crystal  case  functional  remark  result
phosphorus–tellurium neutral-atom pair in isolation  lowest electronic state found, relative to the separate atoms  scalar-relativistic MP2  not checked against measurements  interaction energy at a separation of 0.45 Å 1937.5 eV; interaction energy at a separation of 0.5 Å 1446.7 eV; interaction energy at a separation of 0.6 Å 862.4 eV; interaction energy at a separation of 0.7 Å 521.4 eV; interaction energy at a separation of 0.8 Å 319.3 eV; interaction energy at a separation of 0.9 Å 203.1 eV
aqueous cleavage of the Si-Si bond of SiH3-SiH3 (a cluster model of silicon) by water (helped by NH3)  3 further explicit waters, etchant at 1 mol/L, associative path  ωB97M-V/SMD//B3LYP-D4  this method missed its lab check  Gibbs energy ΔG of the post-reactive complex relative to the reactants at infinite separation (25 °C) -51.2 kJ mol⁻¹